Crystal & Space group & System & Theory & Remark & Result \\
\hline
monoclinic S$_{5}$Se$_{3}$W$_{4}$ & Cm & +0.5% uniaxial strain along [001] & PBE+D3(BJ) & - & hole effective mass (harmonic mean over directions) 0.694 m₀; strain energy per atom 0.287 meV/atom; σ$_{uniaxial}$ (tensile > 0) 1.095 GPa \\
orthorhombic CaHf$_{2}$O$_{5}$ & Cmcm & -0.75% biaxial strain in the (001) plane & r2SCAN & doubtful & hole effective mass (harmonic mean over directions) 1.732 m₀ \\
cubic Al$_{2}$LuO$_{6}$Y & Fm-3m & - & PBEsol & - & hole effective mass (harmonic mean over directions) 0.730 m₀ \\
wurtzite BP & P6$_{3}$mc & - & LDA & - & hole effective mass (harmonic mean over directions) 0.367 m₀ \\
hexagonal BN & - & +2% biaxial strain in the (0001) plane & LDA & doubtful & hole effective mass (harmonic mean over directions) 0.940 m₀ \\
hexagonal BaCF$_{2}$O$_{3}$Zn & P6$_{3}$/m & - & PBEsol & doubtful & hole effective mass (harmonic mean over directions) 9.107 m₀ \\
orthorhombic CrO$_{6}$W & Cmm2 & - & PBE & doubtful & hole effective mass (harmonic mean over directions) 1.874 m₀ \\
CdAl2Se4 & Fd-3m & - & PBE & - & hole effective mass (harmonic mean over directions) 0.562 m₀; Voigt–Reuss–Hill shear modulus 25.98 GPa; Hill Young's modulus E$_{H}$ 68.55 GPa; elastic stiffness c11 79.87 GPa; elastic stiffness c12 54.89 GPa \\
GaAl5P3As3 & P3m1 & -1% biaxial strain in the (0001) plane & LDA & - & hole effective mass (harmonic mean over directions) 0.294 m₀; strain energy per atom 2.430 meV/atom; average in-plane stress (σ$_{xx}$ + σ$_{yy}$)/2 (tensile > 0) -1.871 GPa \\
rhombohedral BaO$_{3}$Ti & R3m & -1% biaxial strain in the (0001) plane & PBEsol & doubtful & hole effective mass (harmonic mean over directions) 1.165 m₀ \\
triclinic O$_{2}$Si & P1 & -3.6% biaxial strain in the (001) plane & PBE & doubtful & hole effective mass (harmonic mean over directions) 5.166 m₀ \\
monoclinic AlIn$_{3}$O$_{6}$ & Cm & on the lattice of Ga3AlO6 & PBE & - & hole effective mass (harmonic mean over directions) 1.532 m₀ \\
monoclinic BaS$_{2}$Sn & P2$_{1}$/c & - & r²SCAN+rVV10 & - & hole effective mass (harmonic mean over directions) 0.493 m₀ \\
monoclinic H$_{2}$KO$_{3}$PS & Cm & +3% biaxial strain in the (100) plane & PBE & doubtful & hole effective mass (harmonic mean over directions) 7.731 m₀ \\
monoclinic AlIn$_{3}$N$_{4}$ & Pm & -0.75% biaxial strain in the (100) plane & PBE+D3 & - & hole effective mass (harmonic mean over directions) 0.213 m₀ \\
AlInN2 & R-3m & - & PBE & doubtful & hole effective mass (harmonic mean over directions) 0.711 m₀ \\
S$_{7}$SeSn$_{4}$ & - & two-dimensional crystal & PBEsol & - & hole effective mass (harmonic mean over directions) 0.469 m₀ \\
Pb2HfTiO6 & P4mm & +2% biaxial strain in the (001) plane & PBE & - & hole effective mass (harmonic mean over directions) 0.601 m₀; strain energy per atom 6.693 meV/atom; average in-plane stress (σ$_{xx}$ + σ$_{yy}$)/2 (tensile > 0) 4.088 GPa \\
triclinic GeN$_{4}$O$_{2}$Si$_{2}$Zr & P1 & - & LAK & - & hole effective mass (harmonic mean over directions) 3.021 m₀ \\
monoclinic GeO$_{4}$Si & C2/m & - & vdW-DF-cx & - & hole effective mass (harmonic mean over directions) 1.286 m₀ \\
tetragonal LuNbO$_{4}$ & P-4m2 & at 12 GPa & r2SCAN & doubtful & hole effective mass (harmonic mean over directions) 1.432 m₀ \\
orthorhombic Al$_{4}$AsP$_{2}$Sb & Pmm2 & at 6 GPa & GLLB-SC & - & hole effective mass (harmonic mean over directions) 0.373 m₀ \\
orthorhombic O$_{4}$SiSn & Pmmm & at 20 GPa & PBE & - & hole effective mass (harmonic mean over directions) 1.569 m₀ \\
trigonal Hf$_{2}$O$_{6}$Sn & P-3m1 & on the lattice of Hf2TiO6 & PBE & - & hole effective mass (harmonic mean over directions) 0.940 m₀ \\
cubic Br$_{3}$CsGe & - & - & AM05 & - & hole effective mass (harmonic mean over directions) 0.048 m₀; Voigt–Reuss–Hill shear modulus 13.62 GPa; Hill Young's modulus E$_{H}$ 34.27 GPa; elastic stiffness c11 50.69 GPa; elastic stiffness c12 9.99 GPa \\
rhombohedral AlGa$_{2}$O$_{6}$Sc & R3 & - & WC & doubtful & hole effective mass (harmonic mean over directions) 2.313 m₀ \\
monoclinic KLaS$_{4}$Si & P2$_{1}$/m & -1.5% uniaxial strain along [100] & BLYP+D3(BJ) & doubtful & hole effective mass (harmonic mean over directions) 0.744 m₀ \\
trigonal CdMg$_{3}$S$_{3}$Se$_{3}$Zn$_{2}$ & P31m & -2.4% uniaxial strain along [0001] & PBEsol+U & - & hole effective mass (harmonic mean over directions) 0.375 m₀ \\
monoclinic Al$_{2}$O$_{6}$ScY & P2$_{1}$/c & - & r2SCAN & - & hole effective mass (harmonic mean over directions) 1.223 m₀ \\
La2ScAlO6 & P4/mmm & - & PBEsol & doubtful & hole effective mass (harmonic mean over directions) 1.132 m₀ \\
InGaAlN3 & Cm & - & r2SCAN & doubtful & hole effective mass (harmonic mean over directions) 0.453 m₀ \\
tetragonal HfO$_{2}$ & - & +1.5% biaxial strain in the (001) plane & r2SCAN & doubtful & hole effective mass (harmonic mean over directions) 1.696 m₀ \\